Calculated properties

- NaPr2IrO6 (space group P21/c), (010) surface, ending in O over O and Pr, from the bulk band edges: DFT-HSE06 (remark: 4f levels left out) conduction band minimum below the vacuum level 3.77 eV
- (001)-oriented Sr₈RhSi₂O₁₄ surface (space group C2), terminated by SrO over O, from the bulk band edges: DFT-r2SCAN conduction band minimum below the vacuum level 2.85 eV
- (0001)-oriented SrMg₂Bi₂ surface (space group P3̄m1), terminated by Mg over Bi, from the bulk band edges: r2SCAN+rVV10 conduction band minimum below the vacuum level 2.76 eV
- (001)-oriented BaMgH₄ surface (space group Cmcm), terminated by a half-occupied layer of H over BaMgH, from the bulk band edges: DFT-HSE06 conduction band minimum below the vacuum level 1.62 eV
- strontium diselenite (SrSe₂O₅) (space group P1̄), (100) face, terminated by O over O and 2 Se, from the bulk band edges: DFT-HSE06 conduction band minimum below the vacuum level 2.73 eV
- (100)-oriented Ba₃B₆O₁₁F₂ surface (space group P2₁), terminated by O over 2 Ba, from the bulk band edges: DFT-HSE06 conduction band minimum below the vacuum level -1.16 eV
- tungsten trioxide (WO₃) (space group Pbcm), (100) face, terminated by a half-occupied layer of O over W, from the bulk band edges: DFT-HSE06 conduction band minimum below the vacuum level 6.15 eV [lab value: WO3 (P21/c): electron affinity 6.4 eV]
- (112̄0)-oriented Ba₆Ni₅O₁₅ surface (space group R32), terminated by 3 Ba over 3 O, from the bulk band edges: r2SCAN+U conduction band minimum below the vacuum level 2.24 eV